Computed values

Ti2CaBaO6 (space group Pmm2), -2.4% biaxial strain in the (100) plane; evGW@r2SCAN; computed smallest direct gap: 4.577 eV
pyrochlore bismuth stannate, -1% uniaxial strain along [110]; HSE06 hybrid DFT; computed smallest direct gap: 4.213 eV; median energy of the optical transitions: 7.459 eV
calcium ferrite-type CaAl2O4 (space group Pnma), +3% biaxial strain in the (001) plane; r2SCANh; computed smallest direct gap: 6.644 eV
CaGeTe2 (space group Fd-3m); DD-PBE0; computed smallest direct gap: 2.104 eV; median energy of the optical transitions: 3.530 eV
15R-silicon carbide (space group R3m), +2.25% shear strain between [11-20] and [1-100]; r2SCAN meta-GGA; computed smallest direct gap: 3.635 eV; vs experiment: unstrained SiC (cubic, F-43m): smallest direct gap = 6.0 eV (300 K)
wurtzite-stannite Cu2HgGeS4 (space group Pmn21); HSE06 hybrid DFT; computed smallest direct gap: 1.295 eV; vs experiment: band gap = 1.6 eV (high-temperature orthorhombic)
C2Cl4N3P (space group Cmcm), +0.75% biaxial strain in the (010) plane; HSE06+D3; computed smallest direct gap: 4.973 eV; energy relative to the unstrained cell: -0.022 meV/atom; mean in-plane stress, positive in tension: 0.092 GPa
tin(II) oxalate (space group C2/c); r2SCAN+rVV10; computed smallest direct gap: 2.757 eV
SnBe2GePAs3 (space group P1); DFT (PBEsol); computed smallest direct gap: 0.832 eV
ordered Hf0.25Zr0.75S2 (space group P-4m2); PBE0@PBE; computed smallest direct gap: 2.576 eV
Y4S3O4 (space group Amm2), at 1.5 GPa; r2SCAN meta-GGA; computed smallest direct gap: 2.461 eV
C6Al2Cl10N2S4 (space group P-1), at 6 GPa; DFT-LDA; computed smallest direct gap: 0.963 eV
Pb3S2Te (space group Immm); r2SCAN-L; computed smallest direct gap: 0.580 eV
Cs2NaScCl6 double perovskite (space group Fm-3m), -2% biaxial strain in the (001) plane; DFT (PBEsol); computed smallest direct gap: 3.938 eV
SnFeNbLi (space group F-43m); r2SCANh; computed smallest direct gap: 1.933 eV
PtSn2HfS8 (space group P3m1), +2.4% biaxial strain in the (0001) plane; HSE06 hybrid DFT; computed smallest direct gap: 2.140 eV; median energy of the optical transitions: 5.295 eV
ordered Ga0.25Al0.75P (space group Amm2); evGW@r2SCAN; computed smallest direct gap: 2.560 eV
Ba2AgLiTe2F2 (space group P-4m2), on the lattice of LiAgPb2Te2F2; DD-r2SCANH; computed smallest direct gap: 3.372 eV
C5H10N2O7P2 (space group P-1), at 2 GPa; HSE06+D3; computed smallest direct gap: 6.323 eV
phosphoric acid (space group Cm); DFT-LDA; computed smallest direct gap: 6.093 eV
zinc bromide (space group I-42d); GW (G₀W₀@r2SCAN); computed smallest direct gap: 5.678 eV
C18H12ClN3O3 (space group P-1); GW (G₀W₀@r2SCAN); computed smallest direct gap: 3.986 eV
SbB3N4 (space group Cm), on the lattice of AlB3N4; HSE06 hybrid DFT; computed smallest direct gap: 1.649 eV; hole mass (harmonic mean over directions): 0.920 m_e
HgBa2As2 (space group Cmc2_1); M08-SO; computed smallest direct gap: 1.750 eV